Simulation summary

Formula	System	Method	Remark	Result
NiAl(110) (clean surface)	F atom (bonded to 2 Al of the surface) of reacted WF6 (split into F5W (on Al and Ni) and F (on Al)), coverage 1.08 per nm²	r2SCAN+rVV10	other products may be lower	shortest F(adsorbate)–Al(surface) bond length 1.82 Å; longest F–Al bond length to the surface 1.93 Å; vertical position with respect to the top non-H surface atom prior to adsorption 1.5 Å
F-terminated amorphous Al2O3 (7.2 F nm⁻²)	surface F atom (bonded to 2 Al; 0.1 Å above the adsorbate-free surface's top heavy atom) beside reacted MoF6 (turned into F6MoO (with O from the slab, on Al)), coverage 0.90 per nm²	r2SCAN+rVV10	one small patch, and a learned potential made the glass; the surface is metastable, as it has a lower form; other products may be lower	shortest F–Al bond length 1.84 Å; maximum bond distance r_max(F–Al) 1.87 Å